DFT results

1. amorphous multicomponent oxide with In, Ga and Zn cations in a mole ratio of 1:3:2, O atom (neighbours Ga at 1.87 Å (which has 4 O), Zn at 2.00 Å (5 O), In at 2.12 Å (5 O)), melt-quench model no. 1, without defects, 1 eV smearing, energy calibration from the experimental ZnO peak position: r²SCAN with a full core hole (remark: not checked against measurements; a learned potential made the glass) peak cross-section of the O K-edge absorption (1st of 3 peaks) 1.13 Mb, peak cross-section of the O K-edge absorption (2nd of 3 peaks) 0.63 Mb, peak cross-section of the O K-edge absorption (3rd of 3 peaks) 0.77 Mb
2. a-Ga₂O₃, O atom (neighbours Ga at 1.84 Å (which has 4 O), Ga at 1.89 Å (4 O), Ga at 2.01 Å (6 O)), melt-quench model no. 3, without defects, 1 eV smearing, energy calibration from the experimental ZnO peak position: r²SCAN with a full core hole (remark: not checked against measurements; a learned potential made the glass) peak cross-section of the O K-edge absorption (1st of 4 peaks) 1.08 Mb, peak cross-section of the O K-edge absorption (2nd of 4 peaks) 0.95 Mb, peak cross-section of the O K-edge absorption (3rd of 4 peaks) 0.91 Mb, peak cross-section of the O K-edge absorption (4th of 4 peaks) 0.37 Mb
3. amorphous In-Ga-Zn oxide (In:Ga:Zn = 1:1:2), O atom (neighbours Zn at 1.83 Å (which has 4 O), Zn at 1.91 Å (4 O), Zn at 1.92 Å (4 O)), defect-free, quenched sample 1, 1 eV broadening, energy scale calibrated to ZnO's measured peak: r²SCAN with half a core hole (remark: not checked against measurements; a learned potential made the glass) peak cross-section of the O K-edge absorption (1st of 5 peaks) 0.76 Mb, peak cross-section of the O K-edge absorption (2nd of 5 peaks) 1.01 Mb, peak cross-section of the O K-edge absorption (3rd of 5 peaks) 0.94 Mb, peak cross-section of the O K-edge absorption (4th of 5 peaks) 0.87 Mb, peak cross-section of the O K-edge absorption (5th of 5 peaks) 0.52 Mb
4. amorphous multicomponent oxide with In, Ga and Zn cations in a mole ratio of 2:1:1, O atom (of a hydroxyl; neighbours Zn at 1.98 Å (which has 5 O), In at 2.06 Å (5 O); H at 0.985 Å; 0.98 Å from the defect) at interstitial H (charge +1; as a hydroxyl; nearest metals Zn at 2.5 Å, In at 2.5 Å, In at 2.6 Å, Ga at 2.7 Å and In at 3.1 Å), 1 eV smearing, energy calibration from the experimental ZnO peak position: LAK with a full core hole on r²SCAN geometries (remark: not checked against measurements; a learned potential made the glass) peak cross-section of the O K-edge absorption (the only peak) 1.23 Mb
5. amorphous In-Ga oxide (In:Ga = 1:1), O atom (neighbours Ga at 1.83 Å (which has 4 O), Ga at 1.83 Å (4 O), In at 2.11 Å (6 O)), defect-free, quenched sample 1, 1 eV broadening, energy scale calibrated to ZnO's measured peak: r²SCAN with half a core hole (remark: not checked against measurements; a learned potential made the glass) peak cross-section of the O K-edge absorption (the only peak) 1.60 Mb
6. amorphous InGaZnO4 (cooled at 3 K/ps), O atom (neighbours Ga at 1.84 Å (which has 4 O), Ga at 1.85 Å (4 O), In at 2.15 Å (6 O)), defect-free, quenched sample 2, 1 eV broadening, energy scale calibrated to ZnO's measured peak: LAK with a full core hole on r²SCAN geometries (remark: not checked against measurements; a learned potential made the glass) peak cross-section of the O K-edge absorption (1st of 4 peaks) 0.90 Mb, peak cross-section of the O K-edge absorption (2nd of 4 peaks) 0.80 Mb, peak cross-section of the O K-edge absorption (3rd of 4 peaks) 0.92 Mb, peak cross-section of the O K-edge absorption (4th of 4 peaks) 0.41 Mb
7. a-In₂O₃, O atom (neighbours In at 2.08 Å (which has 5 O), In at 2.08 Å (5 O), In at 2.30 Å (6 O)), melt-quench model no. 3, without defects, 1 eV smearing, energy calibration from the experimental ZnO peak position: r²SCAN with a full core hole (remark: not checked against measurements; a learned potential made the glass) peak cross-section of the O K-edge absorption (1st of 3 peaks) 0.77 Mb, peak cross-section of the O K-edge absorption (2nd of 3 peaks) 0.63 Mb, peak cross-section of the O K-edge absorption (3rd of 3 peaks) 0.77 Mb
8. amorphous In-Ga-Zn oxide (In:Ga:Zn = 4:1:1), O atom (of a hydroxyl; neighbours In at 2.12 Å (which has 5 O), In at 2.21 Å (6 O), Zn at 2.36 Å (5 O); H at 0.984 Å; 0.98 Å from the defect) at interstitial H (charge +1; as a hydroxyl; nearest metals Ga at 2.5 Å, In at 2.5 Å, In at 2.5 Å, Zn at 2.7 Å and In at 3.3 Å), 1 eV broadening, energy scale calibrated to ZnO's measured peak: LAK with a full core hole on r²SCAN geometries (remark: not checked against measurements; a learned potential made the glass) peak cross-section of the O K-edge absorption (1st of 3 peaks) 0.95 Mb, peak cross-section of the O K-edge absorption (2nd of 3 peaks) 1.14 Mb, peak cross-section of the O K-edge absorption (3rd of 3 peaks) 0.63 Mb
9. a-In-Ga-O (cation ratio In:Ga = 3:1), O atom (neighbours Ga at 1.90 Å (which has 4 O), In at 2.13 Å (6 O), In at 2.13 Å (5 O), In at 2.49 Å (6 O)), melt-quench model no. 2, without defects, 1 eV smearing, energy calibration from the experimental ZnO peak position: r²SCAN with half a core hole (remark: not checked against measurements; a learned potential made the glass) peak cross-section of the O K-edge absorption (1st of 2 peaks) 1.16 Mb, peak cross-section of the O K-edge absorption (2nd of 2 peaks) 1.24 Mb
10. amorphous In-Ga-Zn oxide (In:Ga:Zn = 3:1:2), O atom (neighbours Ga at 1.89 Å (which has 4 O), Ga at 1.90 Å (3 O), Zn at 2.05 Å (4 O), Zn at 2.37 Å (4 O); 2.36 Å from the defect) at an O vacancy (charge 0; the missing O was bonded to 1 In, 1 Ga and 2 Zn; nearest metals Ga at 1.7 Å, In at 1.9 Å, Zn at 2.4 Å, Zn at 2.9 Å and Zn at 2.9 Å), 1 eV broadening, energy scale calibrated to ZnO's measured peak: r²SCAN with a full core hole (remark: not checked against measurements; a learned potential made the glass; includes a lasting rearrangement of the glass) peak cross-section of the O K-edge absorption (1st of 3 peaks) 1.26 Mb, peak cross-section of the O K-edge absorption (2nd of 3 peaks) 1.01 Mb, peak cross-section of the O K-edge absorption (3rd of 3 peaks) 0.39 Mb
11. a-In-Zn-O (cation ratio In:Zn = 1:3), O atom (neighbours In at 2.08 Å (which has 5 O), Zn at 2.12 Å (5 O), Zn at 2.15 Å (4 O), In at 2.21 Å (5 O); 2.87 Å from the defect) at an O vacancy (charge +2; the missing O was bonded to 2 In and 2 Zn; nearest metals In at 1.6 Å, Zn at 2.8 Å, In at 2.8 Å, Zn at 3.2 Å and Zn at 3.2 Å), 1 eV smearing, energy calibration from the experimental ZnO peak position: LAK with a full core hole on r²SCAN geometries (remark: not checked against measurements; a learned potential made the glass; includes a lasting rearrangement of the glass) peak cross-section of the O K-edge absorption (1st of 3 peaks) 0.79 Mb, peak cross-section of the O K-edge absorption (2nd of 3 peaks) 0.85 Mb, peak cross-section of the O K-edge absorption (3rd of 3 peaks) 0.76 Mb
12. amorphous In-Ga-Zn oxide (In:Ga:Zn = 5:1:3), O atom (neighbours Ga at 1.86 Å (which has 4 O), Zn at 1.90 Å (4 O), Zn at 1.94 Å (4 O)), defect-free, quenched sample 2, 1 eV broadening, energy scale calibrated to ZnO's measured peak: LAK with a full core hole on r²SCAN geometries (remark: not checked against measurements; a learned potential made the glass) peak cross-section of the O K-edge absorption (1st of 3 peaks) 0.99 Mb, peak cross-section of the O K-edge absorption (2nd of 3 peaks) 0.97 Mb, peak cross-section of the O K-edge absorption (3rd of 3 peaks) 0.41 Mb